## AlMe2Cl on the (111) face of bare Rh, coverage 1.01 per nm², reacted: split into AlCH3Cl (on Rh) and CH3 (on Rh), 1 Al-C bond opened
vdW-DF2 results
remark: the same calculation in r2SCAN+rVV10 missed its lab check; counts from the monomer, though the vapour can be largely dimers; other products may be lower
reactive adsorption energy from the gas (negative if exothermic): -1.14 eV